Computed values

| formula | system | theory | remark | energy of the heaped or upright form relative to the flat-lying form [eV] |
|---|---|---|---|---|
| cluster of 2 Re atoms on Pt(111) | without surface reaction | r2SCAN+rVV10 | this method missed its lab check; the program warned about an electronic state | 2.35 |
| a 4-atom Zn cluster on monolayer h-BN | unreacted with the surface | HSE06+D3(BJ)//r2SCAN+rVV10 | the same calculation in r2SCAN+rVV10 missed its lab check | -0.32 |